Calculations on VSn2S3Se3 in R3, No. 146 ((0001) plane strained biaxially by -1.2%) with optB86b-vdW yield a density of states within about 0.2 eV of the Fermi level of 0.326 states/eV per atom.
Calculations on YCu3P2 in P-3m1, No. 164 with PBEsol+SOC yield a density of states within about 0.2 eV of the Fermi level of 0.088 states/eV per atom.
Calculations on V4ReMo3 in Fmmm, No. 69 with DFT (PBEsol) yield a density of states within about 0.2 eV of the Fermi level of 0.636 states/eV per atom, a shear modulus (Hill average) of 105.0 GPa, a Young's modulus (Hill average) of 277.4 GPa, a Poisson's ratio (Hill average) of 0.321, a longitudinal speed of sound in a polycrystal of 6.295 km/s and a transverse speed of sound in a polycrystal of 3.231 km/s.
Calculations on WTa2Mo6 in P-31m, No. 162 with DFT (PBEsol) yield a density of states within about 0.2 eV of the Fermi level of 0.482 states/eV per atom.